Simulation summary

bare W(110) surface, dicarbonyl(methylcyclopentadienyl)(nitrosyl)molybdenum adsorbed on a full inhibitor layer of acetylacetone (enol) (bound by Hacac → C5H7O2* + ½ H2; 2.7 per nm²), less one molecule per cell,, lateral cell area: 1.48 nm²
functional: r2SCAN+rVV10
remark: the adsorbed molecule has taken so much charge that it has all but reacted
shortest distance from the molecule's Mo to the surface's W: 2.65 Å